Simulation summary

## Mn3TeO6 (10-11) surface (R-3, rhombohedral)
r2SCAN+U results
surface energy: 0.9 J/m^2

## InAlSe2 (I4/mcm)
r2SCAN meta-GGA results
r2SCAN BTE mean free path Λ_50 at 50% thermal conductivity accumulation at 300 K: 6.6 nm
fractional four-phonon contribution to the inverse lifetime of heat-carrying phonons at 300 K from Boltzmann transport theory at the r2SCAN level: 25.8 %

## CdZn3Te4 (P-43m)
r2SCAN meta-GGA results
shear modulus: 21 GPa
elastic modulus: 55 GPa

## TiCrIr2B2 (P-62m, hexagonal)
r2SCAN meta-GGA results
ρ: 12.41 g/cm3
E_hull (compound itself excluded from the hull): 46 meV per atom
E_coh per atom: 6.46 eV atom⁻¹
total DOS at the Fermi energy: 0.31 per eV per atom

## Cd2Zn2Te3Se (C2, monoclinic)
HSE06 hybrid DFT results
mean atomic volume: 30 Å^3/atom

## In2MoO6 (P42/mnm)
a fit to the RPA's screening (on r2SCAN's bands) results
reciprocal screening length: 1.37 Å⁻¹

## Lu2S3 (R-3c)
r2SCAN meta-GGA results
BTE-calculated LTC along the a axis at 300 K using r2SCAN: 5.96 W/mK
κ_L along b at 300 K (r2SCAN, phonon BTE): 5.96 W/mK
lattice thermal conductivity κ_L in the c direction at 300 K from the phonon BTE with the r2SCAN functional: 7.71 W/mK
r2SCAN BTE mean free path Λ_50 at 50% thermal conductivity accumulation at 300 K: 115.4 nm
isotopically pure average lattice thermal conductivity at 300 K (r2SCAN, BTE): 6.55 W/mK
fractional four-phonon contribution to the inverse lifetime of heat-carrying phonons at 300 K from Boltzmann transport theory at the r2SCAN level: 5.6 %

## NaLiTe (Pnma, orthorhombic)
Boltzmann equation in the hybrid HSE06 results
off-diagonal share of the lattice thermal conductivity at 300 K in an HSE06 BTE calculation: 6.00 %
κ_L,max/κ_L,min at 300 K (HSE06, BTE): 1.12
lattice thermal conductivity along the least conductive direction at 300 K (BTE, HSE06): 1.84 W/mK
average phonon linewidth as a percentage of frequency at 300 K from a BTE calculation at the HSE06 level: 3.20 %
directionally averaged HSE06 κ_L at 300 K: 1.94 W/mK

## BaMoTeO5F2 (P21/c, monoclinic)
HSE06 hybrid DFT results
calculated direct band gap: 3.90 eV

## CaSeO3 (P21/c, monoclinic)
r2SCAN meta-GGA results
BTE-calculated LTC along the a axis at 300 K using r2SCAN: 2.19 W/mK
κ_L along b at 300 K (r2SCAN, phonon BTE): 3.39 W/mK
lattice thermal conductivity κ_L in the c direction at 300 K from the phonon BTE with the r2SCAN functional: 3.06 W/mK
r2SCAN BTE mean free path Λ_50 at 50% thermal conductivity accumulation at 300 K: 16.7 nm
isotopically pure average lattice thermal conductivity at 300 K (r2SCAN, BTE): 2.94 W/mK
fractional four-phonon contribution to the inverse lifetime of heat-carrying phonons at 300 K from Boltzmann transport theory at the r2SCAN level: 9.8 %

## MgHgGe2P4 (213) surface (I-4, tetragonal)
r2SCAN+rVV10 results
remark: may be polar
surface energy: 0.9 J/m^2

## TaCrB4 (11-24) surface (P6/mmm, hexagonal)
r2SCAN meta-GGA results
workfunction: 4.6 eV

## Co2Ni3 (I4/mmm, tetragonal)
DFT (PBEsol) results
bulk modulus K: 236 GPa

## ThFe2Ge2 (I4/mmm, tetragonal)
r2SCAN meta-GGA results
max. atomic moment: 2.61 μ_B
μ_0M_s: 0.00 T
modulus of the electron spin polarization P(E_F): 0.00 %
energy gain of the FM state over the most stable alternative spin configuration: -11 meV per magnetic atom

## Ho3Co2Ge4 (C2/m)
r2SCAN meta-GGA results
E_form: -0.7 eV atom⁻¹

## Y3Zr2N4 (C2/m, monoclinic), spin-orbit: if heavy
r2SCAN meta-GGA results
r2SCAN square-wire resistivity ρ (w = 8 nm, T = 300 K, any SOC correction included): 68.4 μΩ-cm

## V3N2 (Pmn21)
r2SCAN meta-GGA results
E_form: -1.1 eV atom⁻¹

## PuFeAl (C2/m, monoclinic)
r2SCAN meta-GGA results
mean atomic volume: 18 Å^3/atom

## Sc3TaN4 (Cmmm)
DFT (PBEsol) results
phonon contribution to the resistivity at T = 300 K along the best-conducting axis: 12.46 μΩ-cm
ρ_max/ρ_min over crystal directions: 1.35
electron-phonon resistivity at 77 K in the Ziman approximation: 1.45 μΩ-cm
phonon-limited temperature coefficient of resistivity α (300 K): 0.454 % per K
Drude scattering time τ at 300 K: 9.7 fs
PBEsol plasma energy: 5.80 eV

## Sc7Cl12 (R3)
r2SCAN meta-GGA results
max. atomic moment: 0.52 μ_B
μ_0M_s: 0.00 T

## TaSiAs (P4/nmm, tetragonal)
r2SCAN meta-GGA results
width of the photon-energy interval showing hyperbolic behaviour: 0.00 eV
metric chroma (C*): 4
CIELAB lightness: 74.6
colour coordinate a*: 2
b* value: -3
smallest eigenvalue of the plasma frequency tensor: 2.71 eV

## WPd12 (Im-3, cubic)
r2SCAN meta-GGA results
net magnetic moment μ: 0.0 μ_B/atom

## SnSe2 (R-3m, rhombohedral)
r2SCAN+rVV10 results
ρ: 5.72 g/cm3
E_hull (compound itself excluded from the hull): 6 meV per atom
E_coh per atom: 3.39 eV atom⁻¹
measured: SnSe2 (P-3m1): cohesive energy = 3.03 eV per atom (heats of formation); SnSe2 (trigonal, P-3m1): density = 6.01 g/cm³

## CaMg2As2 (P-3m1, trigonal)
r2SCAN meta-GGA results
high-frequency dielectric constant ε_∞ (r2SCAN): 7.68